DFT results

Formula, Symmetry, Theory, Shortest O–X distance (X in the first shell) [angstrom], Longest O bond length in the first coordination shell [angstrom]
monoclinic ordered Zr₀.₅Ti₀.₅O₂, "C2/m, No. 12", DFT (PBEsol), 1.758, 2.203
Sc2TiSiO7, Cm, DFT (PBE), 1.636, 2.120